First-principles data

Formula & Symmetry & Theory & Atomic volume [Å³/atom] \\
\hline
tetragonal Pb2OSe & P-4m2 & LDA & 22.4 \\
rhombohedral ordered Mg0.5Zn0.5Sn0.5Si0.5O3 & R3 & MACE-MPA-0 (machine-learned potential) & 10.4 \\